Calculations on an As dangling bond (backed by two Ga and one As) with added F near the interface of Al2O3 on As-terminated GaAs(001) (1.2 Å into the GaAs from interface 2, the lower As-terminated (001) face of GaAs against Al2O3) with HISS (remark: one site in one model; shallow levels aren't counted; a lower structure may be missing; the passivant doesn't stay bonded at the defect; the defect moves or rebonds away from this site; its depth differs with its charge) yield a preferred charge state in the p-type limit (Fermi level at the GaAs VBM) of 0.00 e and a thermodynamically stable charge state at E_F = E_CBM in GaAs of -2 e.